Ge2O8SiSn (space group P-1) was studied in MS2, where its effective mass of electrons equals 0.24 m0. Within PBE+D4, a sheet of Bi2TeSe2 (space group C2/m) (2 layers) is found to have an effective mass of electrons of 0.10 m0. BaC2Cl2N2PbS2 (space group Pm) was studied in rev-vdW-DF2, where its effective mass of electrons equals 0.83 m0. Within r2SCAN meta-GGA, cubic perovskite BiAlO3 (space group Pm-3m) is found to have an effective mass of electrons of 0.21 m0. Within r2SCAN meta-GGA, Cd3MgO4 (space group Amm2) is found to have an effective mass of electrons of 0.18 m0. Cd2S4SeZn3 (space group R3m) was studied in DFT (PBEsol), where its effective mass of electrons equals 0.13 m0. A free-standing 2D crystal of BiSbSnTe4 (space group R3m) (layer count 1) was studied in rev-vdW-DF2, where its effective mass of electrons equals 0.10 m0. A free-standing 2D crystal of molybdite (molybdenum trioxide) (layer count 1) was studied in DFT (PBEsol), where its effective mass of electrons equals 0.58 m0. Mg8SSe4Te3 (space group R-3m) was studied in mBJ, where its effective mass of electrons equals 0.30 m0. Within RPBE, In4AlGaAs6 (space group Cm) is found to have an effective mass of electrons of 0.03 m0. A free-standing 2D crystal of bismuth telluride (space group R-3m) (layer count 1) was studied in DFT-LDA, where its effective mass of electrons equals 0.09 m0. Ge3O9Sb2 (space group P63/m) was studied in r²SCAN+rVV10, where its effective mass of electrons equals 1.08 m0. Within PBE+D3, AuCuO4F2 (space group C2) is found to have an effective mass of electrons of 0.91 m0. A free-standing 2D crystal of Ga4S3Se (space group Cm) (2 monolayers) was studied in PBEsol+D3(BJ), where its effective mass of electrons equals 0.19 m0. Sr2ZrSnO6 (space group I4/m) was studied in SCAN, where its effective mass of electrons equals 0.53 m0. Within DFT (PBE), Al2N6Sc3Y (space group C2) is found to have an effective mass of electrons of 0.32 m0. SnSiGeO6 (space group P1) was studied in DFT (PBEsol), where its effective mass of electrons equals 0.47 m0. Within DFT (PBEsol), YInAlGaO6 (space group R3) is found to have an effective mass of electrons of 0.32 m0. A free-standing 2D crystal of gallium selenide (space group C2/m) (3 monolayers) was studied in r2SCAN meta-GGA, where its effective mass of electrons equals 0.36 m0. A sheet of WPBr (space group R3m) (1 layer) was studied in PBE+D3(BJ), where its effective mass of electrons equals 1.40 m0. C2Li3NaO6 (space group C2/m) was studied in DFT (PBE), where its effective mass of electrons equals 0.77 m0. Within DFT (PBE), beta-AlGaO3 is found to have an effective mass of electrons of 0.31 m0. Bi3SbSeTe5 (space group Cm) was studied in r²SCAN+D3(BJ), where its effective mass of electrons equals 0.13 m0. GeCSi2O8 (space group P3) was studied in DFT (PBEsol), where its effective mass of electrons equals 0.82 m0.